Computed values

low-density SiO2 glass, reaction Si-O + HF → Si-F + H-O of one molecule with one Si-O bond, single site chosen for a low-energy product: bond length 1.63 Å, Si under attack with 4 O neighbors, departing O with 2 Si neighbors and a bond angle of 160° / PBE0-D3(BJ) on r2SCAN+rVV10 geometries (remark: barely checked against measurements; the glass is a bond-switching model; probably about 0.2 eV too low, to judge by coupled cluster on molecules) / ΔE‡ (relative to the separated gas molecule and glass): 0.68 eV / activation energy E_a from the lowest-energy pre-reaction state at the bond: 1.06 eV